Experimentally, Mn2TeO6 (P42/mnm) has a = 4.608, c = 9.114 Å (trirutile, powder, X-ray diffraction) and a density of 5.69 g/cm³ (trirutile, powder, 293 K, pycnometry). PBEsol predicts that inverse trirutile Mn2TeO6 (space group P42/mnm, tetragonal) has an a-axis lattice constant of 4.563 Å, a unit-cell edge length c of 9.082 Å, a density ρ of 5.857 g cm⁻³, a mean nearest-neighbor separation of 1.926 Å, a shortest bond length from Mn to its first coordination sphere of 1.905 Å and a longest Mn–X distance (X = first-shell neighbor) of 1.948 Å. PBEsol gives monoclinic zinc germanium nitride (ZnGeN2) (space group P21/c, monoclinic) (+1.5% biaxial strain parallel to (001)) an a-axis lattice constant of 5.565 Å, a b-axis lattice constant of 6.478 Å, a unit-cell edge length c of 5.427 Å, a density ρ of 5.638 g cm⁻³, a mean nearest-neighbor separation of 1.905 Å and a shortest bond length from Zn to its first coordination sphere of 1.992 Å.